NaCdP [Pnma] by DFT (r2SCAN) → electron DOS mass 0.08 m_e, smallest principal value of the conduction-band effective mass tensor 0.07 m_e, electron effective mass in the heaviest direction 0.10 m_e, splitting between the lowest and next conduction bands at the conduction band minimum 0.51 eV, valence-band DOS effective mass 1.02 m_e, lowest hole effective mass in any crystal direction 0.34 m_e